Computed values

Task: estimate the HSE06 hybrid DFT result for Be2BO2(BO3) [Ima2].
Answer: BTE-calculated a-axis lattice thermal conductivity κ$_L$ at T = 300 K at the HSE06 level 10.09 W/m·K, b-axis lattice thermal conductivity at 300 K (HSE06, phonon BTE) 19.51 W/m·K, BTE-predicted c-direction phonon thermal conductivity κ$_{ph}$ at 300 K in HSE06 30.48 W/m·K, cutoff MFP giving half of the total lattice thermal conductivity at 300 K by the BTE with the HSE06 hybrid functional 35.5 nm, average lattice thermal conductivity without isotope scattering at 300 K from the Boltzmann transport equation using HSE06 20.30 W/m·K and 4ph share of the total scattering rate of heat-carrying phonons at 300 K (HSE06 phonon BTE) 13.7 %

Task: estimate the r2SCAN meta-GGA result for LiAu$_2$Sn(110) surface [Fm$\bar{3}$m].
Answer: work function 4.12 eV